Computed values

- rhombohedral SrAl₂ZrO₆ [No. 155]: DFT-PBE (remark: doubtful) hole mass (harmonic mean over directions) 1.931 m_e
- hexagonal CoNi₂Cu [No. 187], using the RuNi₂Cu cell parameters: DFT-PBE density of states within about 0.2 eV of the Fermi level 1.274 states/eV per atom, mean Fermi velocity 2.628 10⁵ m/s, spin polarisation near the Fermi level -71.42 %, largest spin moment on one atom 1.781 μB, Drude plasma energy (mean over directions) 5.822 eV, Drude plasma energy (in the basal plane) 5.914 eV
- SnPbZr2O6 [P4/mmm]: HSE06@PBE calculated band gap 3.11 eV
- rhombohedral GeTi₃O₈ [No. 160], biaxial ε∥ = +2.4%, (0001) plane: DFT-PBEsol strain normal to the (0001) plane -2.893 %